1. pristine Cu(111), reaction [C6H6N]* + Ru(EtCp)2 → EtCp* + [C6H6N]Ru(EtCp) (Ru(EtCp)2 = bis(ethylcyclopentadienyl)ruthenium) at a full inhibitor layer of aniline (bound by aniline → C6H6N* + ½ H2; 5.4 per nm²), in-plane cell area 1.48 nm², pressure of the gas 10 Pa: transition-state theory on r²SCAN+rVV10 (remark: not checked against measurements; a surface atom is drawn up, over an unknown barrier; from a constrained structure, not a true saddle; with estimated vibrations) k_B T² d ln k/dT for the reaction from the adsorbed state at 250 °C 3.20 eV, log₁₀ of the Arrhenius prefactor for the surface reaction starting from the adsorbed state, in s⁻¹, at 250 °C 13.9, decadic logarithm of the rate coefficient in s⁻¹ for reaction out of the adsorbed state at 250 °C -16.9, base-10 logarithm of the reactive sticking coefficient, 250 °C -31.7
2. SOCl2 adsorbed on α-cristobalite SiO2(101) with 4.9 single silanols per nm², coverage 0.61 per nm², intact: r²SCAN+rVV10 shortest O-H···O hydrogen bond length, from surface H to acceptor O 1.89 Å, largest adsorption-induced change in S-Cl bond length -0.023 Å, largest adsorption-induced change in S-O bond length 0.014 Å
3. (-111)-oriented monoclinic HfO2 after surface hydroxylation (2.3 × 10¹⁴ terminal and 2.3 × 10¹⁴ bridging OH groups/cm²), surface Hf atom (bonded to 6 O, and to N of the adsorbate; 1.8 Å below the adsorbate-free surface's top heavy atom) beside the adsorbed product of the step O-Hf(NEtMe)3* → O-HfH(NEtMe)2* + MeN=CHMe (earlier: Hf(NEtMe)4 binds at O-H and loses NEtMe as HNEtMe), adsorbed at an areal density of 0.76/nm²: r²SCAN ΔSCF on r²SCAN+rVV10 geometries (remark: its lab check passed, but had no case like this; its calibration, in a metal, may not carry over; the product may have lower forms; less sure for a transition metal in a compound) Hf 4f7/2 XPS binding energy referred to the vacuum level of the surface before adsorption and calibrated to a single measured peak 21.36 eV
4. gaseous RuOCl4, name: tetrachlorooxoruthenium: binary-encounter-Bethe (BEB) theory on Hartree-Fock orbitals with an ωB97M-V threshold (remark: not checked against measurements; Hartree-Fock's electronic state may differ from DFT's) total electron-impact ionization cross section Q_ion(100 eV) 16.2 Å², total electron-impact ionization cross section Q_ion(200 eV) 13.1 Å², total electron-impact ionization cross section Q_ion(500 eV) 7.76 Å², total electron-impact ionization cross section Q_ion(1000 eV) 4.73 Å²
5. TaC (Fm-3m), Co on Ta's site: r2SCAN (remark: not checked against measurements) Co impurity formation energy, referenced to bulk Co and bulk Ta 3.08 eV
6. SiO2 on (110)-oriented Si, Si atom (bonded to 3 Si at 2.35 to 2.41 Å; 3.5 Å from the defect's centre; 8.4 Å into the Si from the interface) at a Si vacancy (charge -2; 6.7 Å into the Si from the interface) in a stack: HSE06 ΔSCF (remark: atoms' shifts narrowly missed their lab check; one small model of the interface; the frozen core made Si's shifts 12% too large in test molecules) Si 2p binding energy shift with respect to the average in the interior of defect-free silicon -1.00 eV
7. lone Ga atom on a substrate-free pristine 1H-MoSe2 single layer, at the transition state for crossing the sheet: r²SCAN+rVV10 energy cost of deforming the sheet 5.43 eV
8. the aqueous cleavage of the B-O bond of B(OH)F-OSi(OH)3 (a cluster model of borosilicate glass) by acid hydrolysis with H3O⁺, 3 further explicit waters, etchant at 1 mol/L, associative path: LC-ωPBE-D3(BJ)/SMD//B3LYP-D4 (remark: this method missed its lab check; probably too high, as the hydronium must stay beside the bond) free energy of the pre-reaction complex with respect to the isolated reactants at 25 °C 29.3 kJ/mol, ΔG‡(TS1) vs. separated reactants (B–O formation, 25 °C) 50.5 kJ/mol, ΔG of the first intermediate (adduct) vs. separated reactants at 25 °C 30.0 kJ/mol, Gibbs energy ΔG at 25 °C of transition state 2 (2 hydrogen transfers) referenced to infinitely separated reactants 49.0 kJ/mol, ΔG(IM2) relative to isolated reactants (adduct, T = 25 °C) 45.5 kJ/mol, relative Gibbs energy of TS3 (B-O scission, 25 °C, separated reactants = 0) 61.0 kJ/mol
9. SiH3SiH2 on N(CH3)2-precovered Mo(110) (2.7 N(CH3)2/nm²), simulation cell of 1.12 nm² in the surface plane: RPBE//rev-vdW-DF2 (remark: the same calculation in rev-vdW-DF2 missed its lab check on clean surfaces; the layer rearranges into a higher form than its reference, and a lower one may exist; an adsorbate has partly split; an adsorbed state may be short-lived) formation energy ΔE_f with respect to gaseous SiH4 and H2 -1.63 eV, ΔΔE_ads vs. clean surface (positive = weaker binding) -0.03 eV
10. non-crystalline Ga-Zn oxide of metal composition Ga:Zn = 1:5, O atom (neighbours Zn at 1.91 Å (which has 4 O), Zn at 1.96 Å (4 O), Zn at 2.01 Å (4 O), Zn at 2.02 Å (4 O); 3.06 Å from the defect) at an O vacancy (charge +1; the missing O was bonded to 4 Zn; nearest metals Zn at 2.0 Å, Zn at 2.0 Å, Zn at 2.1 Å, Zn at 2.2 Å and Zn at 2.8 Å): r2SCAN (remark: a learned potential made the glass; it may ionize in a larger cell; this form is never the stable one in HSE06) s-projected atomic spin population (PAW sphere) 0.006 electrons, atomic p spin population (PAW sphere) 0.031 electrons
11. cyclopentadienyl adlayer on Al-terminated Al3Ti(110), simulation cell of 1.87 nm² in the surface plane: rev-vdW-DF2 (remark: lies above a mixture of thinner and denser layers in rev-vdW-DF2) Φ at 4.8 adsorbates per nm² 4.25 eV
12. non-crystalline In-Zn oxide of metal composition In:Zn = 1:1, O atom (bonded to 3 In and 1 Zn; 3.09 Å from the defect) at an O vacancy (charge 0; the missing O was bonded to 3 In and 1 Zn; nearest metals Zn at 1.9 Å, In at 2.1 Å, In at 2.2 Å, In at 2.7 Å and Zn at 3.3 Å): HSE06 on r²SCAN geometries (remark: such values missed their lab check; a learned potential made the glass; the structure isn't a minimum in HSE06; it may ionize in a larger cell) C_Q (e²qQ/h) of ¹⁷O 3.86 MHz